DFT-HSE06 predicts that the (10-10) surface of TiPdSi (P-62m) (9.2 Å film) has an E_vac − EF of 4.4 eV.

DFT-r2SCAN gives Mo1 Nb1 W2 (#71) a unit cell dimension a of 3.188 angstrom, a b of 4.500 angstrom, a cell length c of 9.075 angstrom, a ρ of 14.20 g cm⁻³, an average nearest-neighbor distance ⟨dNN⟩ of 2.750 angstrom and a minimum distance between any two atoms of 2.748 angstrom.

DFT-PBEsol gives a neutral B vacancy defect (v(B)) (site 1 of 4) in B4 In1 N4 P1 (#160) (pure-element reservoirs, 40-atom supercell) a formation enthalpy of 1.7 eV.

rev-vdW-DF2 predicts that Hf1 S1 Se9 Sn4 (#8) (remark: doubtful: it includes the strain energy of another functional's geometry) has a formation enthalpy of -0.5 eV per atom.

DFT-PBEsol predicts that the (11-20) surface of HfZrAsP (P-6m2) (9.2 Å film) has an E_surf of 1.9 J/m².

DFT-PBEsol predicts that S substituting for Br in Cs4Cl3Br (Pm-3m) (1 in 4) has a total spin moment ms of the cell of 1 μB and a highest spin magnetic moment among all atomic sites of 0.829 μB.

DFT-r2SCAN predicts that Au3 Bi1 In3 Sb2(112̄0) surface (#156) (thickness t = 6.9 Å) (remark: doubtful: it includes the strain energy of another functional's geometry) has an E_surf of 0.4 J/m².

DFT-HSE06 gives a vanadium substitutional on Ti in Ru1 Ti2 (#139) (site fraction 1/18) a substitutional energy of 0.2 eV.

When undoped Ba1 O3 Ti1 (tetragonal, P4mm) is measured, the band gap is 3.2 eV. r²SCANh predicts that a Rb substitutional on Ba (Rb(Ba)) (site 2 of 2) in Ba1 O3 Ti1 (#20) (site fraction 1/6) (remark: doubtful) has a computed width of the largest electronic gap close to EF of 1.662 eV.

DFT-PBEsol predicts that a (111) film of Fr2PtI6 (about 13 Å thick (on the ordered crystal's own axes), with Cs for the outermost Fr) has an average nearest-neighbor distance ⟨dNN⟩ of 2.956 angstrom, a height difference Δz between the highest and lowest atoms of 9.665 angstrom and a nearest-neighbour separation between a substitutional atom and the host film of 3.857 angstrom.

MACE-MPA-0 (machine-learned potential) gives RuRhCrFeP4 (Pm) a bulk modulus of 165 GPa.

DFT-HSE06 gives Nb2 O2 S6 Ti1 V1 (#12) (remark: doubtful: it includes the strain energy of another functional's geometry) a formation enthalpy of -1.4 eV per atom.